DFT results

Crystal  System  Theory  Remark  Quadrupole coupling C_Q of ¹⁷O [MHz]  Field-gradient asymmetry η
a-InGaO (In:Ga = 1:1)  O atom (bonded to 3 In and 1 Ga; 2.85 Å from the defect) at an O vacancy with one H 3.2 Å away (charge -1; as H on metal; the missing O was bonded to 1 In and 2 Ga; the metals nearest to the vacant site are In at 1.7 Å, Ga at 1.7 Å, Ga at 2.2 Å, Ga at 2.6 Å and Ga at 3.5 Å)  DFT (r2SCAN)  such values missed their lab check; a learned potential made the glass; metals trap two of the electrons, and in HSE06 such forms are almost never as stable as charge +1; includes a lasting rearrangement of the glass  -2.54  0.58